Calculated properties

compound & space group & system & method & remark & surface formation energy [J m⁻²] \\
\hline
(0 1 0) Lu$_{2}$N$_{2}$OY surface & Immm, #71 & - & GGA-PBE & - & 1.4 \\
(10$\bar{1}$0) Al$_{4}$CaPtSi$_{2}$ surface & P$\bar{3}$m1, #164 & - & r2SCAN meta-GGA & perhaps lowered by a distortion & 1.1 \\
(1 0 0) CLiN surface & Pnma, #62 & - & r²SCAN+rVV10 & - & 0.3 \\
NbN & Fm-3m & (100) surface & r2SCAN meta-GGA & - & 1.2 \\
(1 1 0) AgBa$_{2}$Pd surface & Fm$\bar{3}$m, #225 & - & r²SCAN+rVV10 & - & 0.6 \\
(1 0 0) BaP$_{2}$Pt$_{2}$Ra surface & P2$_{1}$, #4 & - & r2SCAN meta-GGA & - & 0.6 \\
(0 1 2) GeRh$_{2}$ surface & Pnma, #62 & - & r2SCAN meta-GGA & - & 1.9 \\
(2 2 1) CRu$_{3}$Th surface & Pm$\bar{3}$m, #221 & - & r2SCAN meta-GGA & - & 2.3 \\
(10$\bar{1}$0) BRh surface & P$\bar{6}$m2, #187 & - & r²SCAN+rVV10 & - & 2.3 \\
YRh3B2 & P6/mmm & (11-21) surface & r²SCAN+rVV10 & - & 2.2 \\
ThIr3Si2 & P6/mmm & (10-11) surface & r²SCAN+rVV10 & - & 2.1 \\
(0 0 1) IrPS surface & P2$_{1}$/c, #14 & - & r2SCAN meta-GGA & - & 1.4 \\